Simulation summary

formula & case & functional & remark & result \\
\hline
Rh(CO)⁺ formation from gas-phase RhH(CO) (e⁻ + RhH(CO) → Rh(CO)⁺ + H + 2e⁻) & - & r2SCAN-D4//ωB97X-D3(BJ) & not checked against measurements & thermochemical threshold energy at 0 K 10.86 eV \\
amorphous InGaZnO4 & O atom (bonded to 2 Ga and 1 Zn; 3.48 Å from the defect) at interstitial H (charge -1; as a hydroxyl; nearest metals Zn at 2.4 Å, Ga at 2.7 Å, In at 2.8 Å, In at 2.9 Å and Zn at 3.3 Å) & HSE06 on r2SCAN geometries & such values missed their lab check; a learned potential made the glass; metals trap two of the electrons, and in HSE06 such forms are almost never as stable as charge +1; includes a lasting rearrangement of the glass & quadrupole coupling C_Q of ¹⁷O 4.42 MHz \\
alpha-Al2O3 & Cl–vacancy defect pair (Cl_O–V_Al), charge -2, atom: Al with 5 O at 1.77 to 2.08 Å and 1 Cl at 2.25 Å, 2.2 Å from the defect & DFT (r2SCAN) & - & Bader charge of Al (ground state) 2.50 e; change in the Bader charge of Al (from the perfect crystal) -0.01 e \\
elementary step CHCCHCCHCHO* + O* → CHCCHCCHCO* + OH* on Ru(0001) & - & harmonic transition-state theory on RPBE//rev-vdW-DF2 & - & log10 of the forward rate constant in s⁻¹ (200 °C, per site at unit coverages) -1.7; log10 of the forward rate constant in s⁻¹ (300 °C, per site at unit coverages) 1.0; log10 of the forward rate constant in s⁻¹ (400 °C, per site at unit coverages) 2.9; log10 of the backward rate constant in s⁻¹ (300 °C, per site at unit coverages) 2.7 \\
cluster of 4 copper atoms on a bare (10-10)-oriented wurtzite ZnO substrate & most stable flat-lying geometry & r2SCAN+rVV10 & the flat form isn't level & shortest Cu-Cu distance within the cluster 2.29 Å; shortest distance to a surface O atom 1.89 Å; net Bader charge on the cluster 0.46 e; net Hirshfeld spin moment on the cluster 0.0 μB; adhesion energy against the free cluster frozen in this shape (positive if bound) 5.03 eV \\
antipolar orthorhombic Pbca Hf0.5Zr0.5O2 with a lanthanum cation fraction of 6.25% and a compensating oxygen-vacancy concentration of 1.56% of O sites & polar-phase (001) in-plane lattice, ε∥ = +2%, this phase in its lowest-energy epitaxial orientation, single quasirandom Hf15Zr15La2O63 supercell & r2SCAN+rVV10 & - & volume per cation site 34.56 Å³; mean in-plane stress (positive if tensile) 6.5 GPa \\
interstitial H in amorphous In-Ga-Zn oxide (In:Ga:Zn = 3:2:1) & mean over O sites bonded to 3 In & DFT (r2SCAN) & a learned potential made the glass; not checked against measurements & energy relative to the average O site (charge +1) -0.30 eV \\
amorphous SiO2 surface bearing 4.1 OH groups per nm² & reaction O-[C3H9Si]* + TaCl5 → O-TaCl4* + [C3H9Si]Cl at a full inhibitor layer of (dimethylamino)trimethylsilane (bound by SiMe3(NMe2) + H* → SiC3H9* + C2H7N; 2.8 per nm²), 1.45 nm² surface unit cell & rev-vdW-DF2//r2SCAN+rVV10 & not checked against measurements; one patch of a glass that a learned potential made; the slab has a lower form & reaction energy (from the separated reactants to the adsorbed products) 0.07 eV; reaction energy (from the separated reactants to the separated products) -0.42 eV \\
Si2N2O (amorphous) & reaction Si-O + NH3 → Si-NH2 + H-O of one molecule with one Si-O bond, one typical bond, r = 1.61 Å, θ(Si–O–Si) = 163°, nearest neighbors of attacked Si: 1 O and 3 N, of leaving O: 2 Si & transition-state theory on r2SCAN+rVV10 & not checked against measurements; a learned potential made the glass; other bonds change too; the highest of 2 saddles; includes the molecule's move from another atom, where it may react more easily; a higher saddle may lie on the way; no tunnelling or back reaction & log10 of the prefactor in s⁻¹ (including the zero-point term, 25 °C) 15.2; log10 of the rate constant in s⁻¹ (once the molecule is beside the bond, 400 °C) -13.1; log10 of the prefactor in s⁻¹ (including the zero-point term, 400 °C) 14.1; log10 of the rate constant in s⁻¹ (once the molecule is beside the bond, 900 °C) -1.8; log10 of the prefactor in s⁻¹ (including the zero-point term, 900 °C) 13.9 \\
solid Ni(S2CNEt2)2 & molecular solid, space group: P21/c, formula units per primitive cell: 2 & r2SCAN-D4//rev-vdW-DF2 & the same calculation in rev-vdW-DF2 missed its lab check on differences between like compounds; melting and decomposition are ignored; this method overstates metal-organics' vapor pressures, on average over tenfold & log10 of the vapor pressure in Pa (25 °C) -8.4; log10 of the vapor pressure in Pa (225 °C) 2.1; log10 of the vapor pressure in Pa (275 °C) 3.5; log10 of the vapor pressure in Pa (325 °C) 4.7; sublimation temperature at a vapor pressure of 1 Torr 499 K \\
gallium zinc oxide (amorphous, 5 Ga per 1 Zn) & O atom (bonded to 3 Ga at 1.83 to 1.89 Å), defect-free, melt-quenched sample 1 & r2SCAN with semicore states & such values missed their lab check; a learned potential made the glass & quadrupole coupling C_Q of ¹⁷O 4.73 MHz \\
polar orthorhombic (Pca21) ZrO2 with Lu on 6.25% of the cation sites and Nb on 6.25% of the cation sites & stress-free, Zr28Lu2Nb2O64 SQS supercell, one configuration & DFT (LDA) & not checked against measurements & lattice constant a 5.212 Å; lattice constant b 5.015 Å; lattice constant c 5.032 Å \\